[DFT (r2SCAN)] ThCo₂La₂BaO₈ [P4/mmm, No. 123], (103) slab (remark: may be polar): surface energy = 0.84 J/m2
[DFT (r2SCAN)] GaSc₂ZnCuO₆ [C2/m, No. 12]: magnetic moment = 0.00 μB/atom
[DFT (r2SCAN)] Zr₃CsSe₆ [C2/m, No. 12]: volume = 33.7 Å³/atom
[r2SCAN+rVV10] SbS₂ [C2/m, No. 12]: exfoliation energy = 22.0 meV/Å², exfoliation energy without the dispersion term = 7.6 meV/Å²
[DFT (r2SCAN)] AlY₃O₆ [Cmc2₁, No. 36]: shear modulus = 71 GPa, Young's modulus = 184 GPa
[DFT (r2SCAN)] Ga₃PtRu₂ [Cmmm, No. 65], (131) slab: surface energy = 1.67 J/m2
[DFT (r2SCAN)] NdLaS₂ [R3̄m, No. 166], non-spin-polarized: density = 5.85 g/cm³, states at Fermi level = 0.508 per eV per atom
[DFT (r2SCAN)] Ag₂Sr₇O₁₂ [R32, No. 155], element: O: energy of a vacancy of O in a face = -0.04 eV
[r2SCAN+rVV10] ordered GeSe₀.₇₅S₀.₂₅ [R3̄m, No. 166]: volume = 23.1 Å³/atom
[DFT (r2SCAN)] Sc₁₀C₅Sb₄HF [P3m1, No. 156]: density = 4.80 g/cm³, energy above competing phases = 237 meV/atom, cohesive energy = 5.21 eV/atom, states at Fermi level = 0.47 per eV per atom
[hybrid DFT (HSE06)] TlGaSe2-type InTlS₂: magnetic moment = 0.00 μB/atom
[hybrid DFT (HSE06)] Ta₇RhGd₈O₃₂ [C2, No. 5]: computed band gap with spin-orbit coupling = 2.00 eV